{"formula": "lone indium adatom on suspended monolayer 1H-MoSe2 with one oxygen dopant replacing an Se atom of the upper face", "xc": "rev-vdW-DF2 on r2SCAN+rVV10 geometries", "remark": "the same calculation in r2SCAN+rVV10 missed its lab check", "binding energy at the most stable site, relative to the free atom (positive = bound) [eV]": 1.58, "transition-state energy for penetration relative to the free atom [eV]": 3.75, "energy at the most stable site relative to an adatom on the pristine sheet [eV]": -0.52, "saddle-point energy for permeation through the sheet, relative to an adatom on the pristine sheet [eV]": 4.82}
{"formula": "one Pb atom on free-standing graphene with a single C vacancy", "xc": "r2SCAN+rVV10", "remark": "this method missed its lab check", "binding energy at the most stable site, relative to the free atom (positive = bound) [eV]": 3.48, "transition-state energy for penetration relative to the free atom [eV]": 2.42, "formation energy at the most stable site, referenced to bulk Pb [eV]": -0.38, "transition-state energy for passing through the sheet, relative to bulk Pb [eV]": 5.52, "energy at the most stable site relative to an adatom on the pristine sheet [eV]": -3.01, "saddle-point energy for permeation through the sheet, relative to an adatom on the pristine sheet [eV]": 2.89}
{"formula": "V adatom on free-standing N-doped monovacancy graphene, with the 3 atoms around the C vacancy replaced by N", "xc": "r2SCAN+rVV10", "remark": "this method missed its lab check", "binding energy at the most stable site, relative to the free atom (positive = bound) [eV]": 6.05, "transition-state energy for penetration relative to the free atom [eV]": -3.35, "formation energy at the most stable site, referenced to bulk V [eV]": -1.14, "transition-state energy for passing through the sheet, relative to bulk V [eV]": 1.56, "energy at the most stable site relative to an adatom on the pristine sheet [eV]": -4.97, "saddle-point energy for permeation through the sheet, relative to an adatom on the pristine sheet [eV]": -2.27}
{"formula": "copper", "sg": "Fm-3m", "case": "Mo-S complex formed by replacing two Cu atoms with one Mo and one S, supercell of 108 sites, pair distance 4.53 Å, ideal sites 4.37 Å apart, 2 shared host neighbours", "xc": "PBEsol on rescaled r2SCAN geometries", "remark": "the same calculation in r2SCAN missed its lab check on indium's pairs in Cu and Ag; the interaction reaches far, so further shells and periodic images may matter", "Eb (positive if bound) [eV]": 0.094}